Calculated properties

With optB88-vdW, we obtain for Ga4AlP5 (R3m) a CBM effective mass of 0.33 m_0.
Calculations on Ba₂CrSbSO₅ (I4mm, No. 107) with HSE06 yield a CBM effective mass of 0.43 m_0.
With PBEsol, we obtain for ordered Sn₀.₃₇₅Si₀.₆₂₅ (P4̄3m, No. 215) a CBM effective mass of 0.17 m_0.
With MGGAC, we obtain for Cu₃NbSe₃Te (R3m, No. 160) a CBM effective mass of 1.11 m_0.
Calculations on Sr₂SCl₂ (R3̄m, No. 166) with rVV10 yield a CBM effective mass of 0.68 m_0.
With HSE12s, we obtain for BiAg₂GaS₄ (bismuth silver gallium sulfide) (I4̄, No. 82) a CBM effective mass of 0.71 m_0.
With MS-PBEl, we obtain for Li2BaAsP (I4mm) a CBM effective mass of 0.41 m_0.
With BEEF-vdW, we obtain for CaSnSe₂ (calcium tin selenide) (R3̄m, No. 166) a CBM effective mass of 0.22 m_0.
Calculations on ZnAlCl₄ (zinc aluminum chloride) (P1̄, No. 2) with LDA yield a CBM effective mass of 0.65 m_0.
With r2SCAN, we obtain for ordered MgS₀.₂₅Se₀.₂₅Te₀.₅ (P3m1, No. 156) a CBM effective mass of 0.25 m_0.
With PBEsol, we obtain for Al₇PAs₆ (R3m, No. 160) a CBM effective mass of 0.32 m_0.
With LDA, we obtain for ScBi₂AsSe₄Te₂ (Cm, No. 8) a CBM effective mass of 0.28 m_0.
Calculations on ordered In₀.₈Ga₀.₂P₀.₂As₀.₈ (R3m, No. 160) with HISS yield a CBM effective mass of 0.06 m_0.
With AM05, we obtain for ScZn₂SbS₃O₃ (P1, No. 1) (remark: doubtful) a CBM effective mass of 1.09 m_0.
Calculations on Ga₂Si₂O₇ (C2/m, No. 12) with PBEsol yield a CBM effective mass of 0.37 m_0.
Calculations on TlInCl2F4 (C2/m) with r2SCAN yield a CBM effective mass of 0.56 m_0.